Computed values

Ca1 Ni3 in No. 166 by r2SCAN → volume per atom 14.2 Å³ per atom
F7 Ir1 Sr1 in No. 12 by r2SCAN → ρ 5.21 g/cm³, energy above the lowest-energy combination of other phases 9 meV atom⁻¹, cohesive energy E_c 4.20 eV per atom